First-principles data

We ran DFT-LDA on TaSiC2 in P3m1 and found that its DOS near EF (about ±0.4 eV) is 0.361 states/eV per atom.
When dicobalt germanide in Pnma is calculated with DFT (PBE), the DOS near EF (about ±0.4 eV) is 1.021 states/eV per atom, the spin polarization P close to the Fermi level is -17.11 % and the highest spin moment of any atom is 0.559 μB.